{"formula": "a 2-atom Ta cluster on hydroxylated monoclinic HfO2(-111), with 2.3 terminal OH and 2.3 bridging OH per nm²", "case": "lowest form found, including any reaction with the surface", "xc": "r2SCAN+rVV10", "remark": "it reacts with the surface, and a lower structure may well be missing", "r_min(Ta-Ta) within the cluster [angstrom]": 2.52, "shortest distance to a surface H atom [angstrom]": 1.90, "Bader net charge on the supported cluster (positive = electron-deficient) [e]": 2.16, "net spin magnetisation of the cluster by Hirshfeld partitioning [μ_B]": 0.0, "adhesion energy relative to the free cluster frozen in its supported geometry (positive = bound) [eV]": 7.56}